Calculated properties

crystal, space group, system, theory, remark, result
HfAl, Cmcm, Hf vacancy, r2SCAN + transition-state theory with r2SCAN vibrations, this method missed its lab check on diffusion in compounds; a lower path may exist; uses lower magnetic states in which it wasn't relaxed, log10 of the defect diffusion coefficient along the b axis in cm²/s at 300 °C -21.2
amorphous InGaZnO4 with 6.9 OH per 100 Å² of surface, -, "reaction O-[C3H9Si]* + Hf(NMe2)4 → O-Hf(NMe2)3* + [C3H9Si]NMe2 (Hf(NMe2)4 = tetrakis(dimethylamido)hafnium) at a full inhibitor layer of (dimethylamino)trimethylsilane (bound by SiMe3(NMe2) + H* → SiC3H9* + C2H7N; 3.4 per nm²), less one molecule per cell,, 1.16 nm² of surface per supercell", rev-vdW-DF2//r2SCAN+rVV10, not checked against measurements; one patch of a glass that a learned potential made; the slab has a lower form, "energy of the transition state with respect to the separated reactants 1.84 eV; activation barrier from the adsorbed state 2.53 eV; final-state energy with products adsorbed, relative to reactants at infinite separation 1.26 eV; reaction energy from the separated reactants to the separated products -0.04 eV"